DFT-HSE06 run on Nb2Tl5S4Cl9 (space group Immm), Si replacing Tl (6-fold site), 1 in 10 (remark: doubtful: it includes the strain energy of another functional's geometry) finished: substitution energy = 3.45 eV